DFT results

Rh_3 cluster on the clean InP(110) surface (lowest form found, including any reaction with the surface) was studied in r2SCAN+rVV10 (remark: this method missed its lab check; an atom lies within the surface; it reacts with the surface, and a lower structure may well be missing), where its energy gain per atom on clustering of isolated adatoms (positive if clustering is favourable) equals 1.06 eV, its energy per atom relative to the bulk metal equals 0.45 eV and its energy released per atom on forming the adsorbed cluster from free gas-phase atoms (positive if exothermic) equals 5.34 eV.
Within hybrid DFT (HSE06), free-standing 2H-MoTe2 monolayer with Pd at the Mo site (remark: a hybrid suits the metal reservoir poorly; a lower bound, as the guest's own compounds aren't counted; not checked against measurements) is found to have an E_f (q = 0, Mo-rich, μ_Pd = μ(fcc Pd)) of 1.85 eV and an E_f (q = 0, Te-rich, μ_Pd = μ(fcc Pd)) of 0.85 eV.
The O-O pair (O_C–O_C) in 4H-SiC (4H polytype, charge +1, spin 1/2, on the hexagonal site of C and the hexagonal site of C, about C1 symmetry, nucleus: Si with 3 C at 1.87 to 1.88 Å, with the most spin) was studied in PBEsol on HSE06 geometries (remark: this charge is never the stable one; the isotropic part lacks core polarization), where its isotropic hyperfine constant a(²⁹Si) equals -256 MHz and its anisotropic HF interaction constant b for ²⁹Si (defined by A∥ = a + 2b) equals -41.1 MHz.
In-doped Si3Ge (P-4m2, 2.08% of Si sites substituted, 7.5×10²⁰ cm⁻³) (ordered alloy, periodic array of neutral dopants, site beside 2 Si and 2 Ge, at the undoped r2SCAN lattice, site symmetry mm2, no spin-orbit coupling) was studied in TASK on r2SCAN geometries (remark: the same calculation in HSE06 missed its lab check; another form is close in energy, and other methods may prefer it), where its optical effective mass of the undoped host at the same hole concentration in the rigid-band approximation equals 0.315 m0 and its bare plasma energy for the same number of holes in the rigid bands of the undoped host equals 1.82 eV.
a defect of charge +2 consisting of holes self-trapped as a peroxide in an amorphous oxide of indium, gallium and zinc in the atomic ratio 3:1:1 (on atoms within a few Å of an O site at the top of the valence band, originally bonded to Zn at 1.93 Å, In at 2.15 Å, In at 2.22 Å, In at 2.26 Å, Fermi level at the conduction band minimum, against the perfect film) was studied in HISS (remark: a learned potential made the glass; not checked against measurements, and a related check on crystals missed; one site in one model), where its energy required to form the defect in charge state +2 equals 3.60 eV.
the CsCl-type NiAl(110) / Si-terminated fluorite CoSi2(111) junction (listed from the bottom up, strained by up to 2.8%, each crystal's close-packed rows turned from the last one's by 9°) was studied in DFT (r2SCAN) (remark: this method missed its lab check; an idealized interface), where its work of adhesion (WoA) at the bottom NiAl/top CoSi2 interface equals 2.52 J m-2.
Within rev-vdW-DF2//r2SCAN+rVV10, the reaction MoO2Br2 → MoO2Br* + Br* at a full inhibitor layer of (dimethylamino)trimethylsilane (bound by SiMe3(NMe2) → SiC5H14N* + ½ H2; 2.0 per nm²) on bare Mo(110) (1.54 nm² cell) (remark: not checked against measurements; other bonds change too; the inhibitors move aside, over an unknown barrier) is found to have an E(adsorbed products) − E(separated reactants) of -4.47 eV.
PF2 adsorbed on the Co/Si-terminated CoSi(100) surface was studied in rev-vdW-DF2 (remark: this method missed its lab check), where its formation energy relative to HF(g), PH3(g) and H2(g) equals -1.84 eV.
Within ωB97M-V/C-PCM//B3LYP-D4, the aqueous cleavage of the Si-O bond of SiF2-O in the ring SiF2O(SiH2O) (a cluster model of strained SiO2) by water (3 further explicit waters, in pure water, an alternative to the lowest path found, associative path) (remark: this method missed its lab check; rough, as a constrained structure stands in for a saddle) is found to have a largest free energy barrier at 25 °C measured from the reactants or any preceding minimum of 31.7 kJ mol⁻¹.
3C-Ag (averaged over orientations, single crystal with fully diffuse surfaces) was studied in r2SCAN + a Boltzmann size-effect model (remark: not checked against measurements), where its resistivity of a 5 nm wide square wire at 295 K equals 18.4 μΩ·cm, its resistivity of a 10 nm wide square wire at 295 K equals 10.1 μΩ·cm, its resistivity of a 20 nm wide square wire at 295 K equals 5.92 μΩ·cm and its resistivity of a 50 nm wide square wire at 295 K equals 3.36 μΩ·cm.
Within DFT (r2SCAN), an O atom (bonded to 3 In; 3.44 Å from the defect) at an O vacancy holding one H (charge +1; as H on metal; the missing O was bonded to 3 In and 1 Zn; nearest metals Zn at 1.8 Å, In at 2.1 Å, In at 2.4 Å, In at 2.5 Å and Ga at 3.6 Å) in amorphous form of InGaZnO4 (remark: not checked against measurements; a learned potential made the glass; without the cell's charged background, about 0.2 eV higher per unit of positive charge; with the core hole its sign may differ) is found to have an initial-state O 1s core-level shift (CLS) from the mean O binding energy in the defect-free film of -0.21 eV and an initial-state contribution to the O 1s binding energy shift, referenced to the same atom with no defect present of 0.21 eV.
Within PBEsol (partly with r2SCAN force constants) + T-matrix and Boltzmann transport, F incorporated on the P sublattice in cubic GaP (neutral, F relaxed off the site, like an interstitial beside a vacancy) (remark: the same calculation in r2SCAN missed its lab check; rough, as an atom is too loosely held to be harmonic) is found to have a lattice thermal conductivity at 300 K for a defect concentration of 1 × 10¹⁷ cm⁻³ of 96.0 W m⁻¹ K⁻¹, a lattice thermal conductivity at 300 K for a defect concentration of 1 × 10¹⁸ cm⁻³ of 89.2 W m⁻¹ K⁻¹, a kL (300 K, defect conc. 1e19 cm⁻³) of 62.8 W m⁻¹ K⁻¹, a lattice thermal conductivity at 300 K for a defect concentration of 1 × 10²⁰ cm⁻³ of 29.1 W m⁻¹ K⁻¹ and a phononic thermal conductivity at 300 K with 1 × 10²¹ defects per cubic centimetre of 11.4 W m⁻¹ K⁻¹.
Within r2SCAN on HSE06 geometries, the Mg-vacancy pair (Mg_Si–V_O) in alpha-quartz SiO2 (P3221) (charge +1, spin 1/2, about C1 symmetry, nucleus: O with 1 Si at 1.67 Å and 1 Mg at 1.96 Å, with the most spin) (remark: HSE06, which gave the structure, may spread the hole too far) is found to have a quadrupolar coupling constant χ of oxygen-17 of -11.0 MHz and a spin-up minus spin-down electron count in the atom's Voronoi cell of 0.692 electrons.
Within HSE06 on r2SCAN geometries, an In atom (neighbours O at 2.02, 2.07, 2.09, 2.23 and 2.37 Å; nearest metal Ga at 3.28 Å; 2.66 Å from the defect) at interstitial H (charge +1; as a hydroxyl; nearest metals Ga at 2.4 Å, In at 2.6 Å, In at 2.7 Å, In at 3.0 Å and Ga at 3.3 Å) in amorphous In-Ga-Zn-O (In:Ga:Zn = 2:2:1) (remark: such values missed their lab check, which had only other elements; a learned potential made the glass; includes a lasting rearrangement of the glass) is found to have a nuclear quadrupole interaction constant C_Q(¹¹⁵In) of -324 MHz and an EFG asymmetry parameter η of 0.87.
Within ωB97M-V//ωB97X-D3(BJ), the gas-phase Br-loss channel [RuOBr2]⁺ → [RuOBr]⁺ + Br (remark: not checked against measurements; a ground state's spin is unsure) is found to have a D(0 K) of 2.24 eV.
Within ωB97M-V without VV10//ωB97X-D3(BJ), gaseous NbO(OH)3 (name: trihydroxooxoniobium) (remark: not checked against measurements) is found to have a mean static electronic polarisability of 8.06 Å3.
the gas-phase reaction Ta(OH) → Ta + OH was studied in a collision-limit estimate on ωB97M(2)//PBE0-D3(BJ) (remark: not checked against measurements; spin-orbit coupling is treated only roughly), where its log₁₀ of the upper-bound high-pressure-limit rate coefficient in s⁻¹ at 200 °C equals -34.9, its log₁₀ of the upper-bound high-pressure-limit rate coefficient in s⁻¹ at 300 °C equals -26.0 and its log₁₀ of the upper-bound high-pressure-limit rate coefficient in s⁻¹ at 400 °C equals -19.8.
Within DFT (LDA), silicon-doped rocksalt Al0.67Sc0.33N, dopant site fraction 6.25%, compensating cation-vacancy site fraction 2.08% (stress-free, one quasi-random Al28Sc16Si3N48 cell) (remark: the same calculation in r2SCAN+rVV10 missed its lab check) is found to have a ΔE relative to wurtzite of 28.8 meV per formula unit.
The Si vacancy in beta-Si3N4 (net spin 1 μB at charge -1 and 0 μB at charge -2) was studied in HISS (remark: from an extrapolated curve; such barriers missed their lab check, and real ones can be far lower), where its classical activation energy for hole capture at charge -2, from the CC diagram equals 0.48 eV.
SiH2CH3(ads) → SiHCH3(ads) + H(ads) on TiSi(210) (Si termination, b < c < a setting) was studied in harmonic transition-state theory on rev-vdW-DF2 (remark: this method missed its lab check on barriers), where its base-10 logarithm of the forward reaction rate constant in s⁻¹ at 200 °C equals 11.1, its base-10 logarithm of the forward reaction rate constant in s⁻¹ at 300 °C equals 11.5, its base-10 logarithm of the forward reaction rate constant in s⁻¹ at 400 °C equals 11.8 and its log10 of the backward rate constant in site⁻¹ s⁻¹ at 300 °C and unit coverages equals 12.3.
Within rev-vdW-DF2, the SiCl3OCH(CH3)2 adsorbate on a Si/Ti-terminated (131) slab of C54-type TiSi2 (bulk axes a < b < c) (remark: this method missed its lab check) is found to have a binding energy to the surface (negative if bound) of -1.19 eV and a formation energy w.r.t. CH4(g), H2O(g), SiH4(g), HCl(g) and H2(g) of -2.46 eV.
Within rev-vdW-DF2, an adlayer of atomic C on Si-terminated CoSi2(111) (1.12 nm² cell) (remark: the surface itself rearranges; at best metastable in rev-vdW-DF2; may be far too high, as forms that rebuild the surface were set aside) is found to have an electron work function at a surface coverage of 11.7 nm⁻² of 4.42 eV and a mean net charge per adsorbate from Bader analysis, coverage 11.7 per nm² of -2.13 e.
Within DFT (r2SCAN), an O atom (bonded to 2 In and 1 Ga; 3.21 Å from the defect) at interstitial H (charge +1; as a hydroxyl; nearest metals In at 2.6 Å, In at 2.6 Å, Ga at 2.8 Å, In at 2.8 Å and In at 3.2 Å) in amorphous oxide of In and Ga in the atomic ratio 3:1 (remark: not checked against measurements; a learned potential made the glass; includes a lasting rearrangement of the glass; without the cell's charged background, about 0.2 eV higher per unit of positive charge; with the core hole its sign may differ) is found to have an initial-state O 1s core-level shift (CLS) from the mean O binding energy in the defect-free film of -0.13 eV and an initial-state contribution to the O 1s binding energy shift, referenced to the same atom with no defect present of 0.13 eV.
An N atom (bonded to H and 2 C) of gaseous dimethylamine (HNMe2) (isolated molecule) was studied in RPBE ΔSCF on r2SCAN+rVV10 geometries, where its N 1s core ionization energy (vacuum-level reference, calibrated using one measured peak) equals 404.84 eV and its N 1s BE shift from N with 3 bonded H neighbors in NH3 vapor equals -0.68 eV.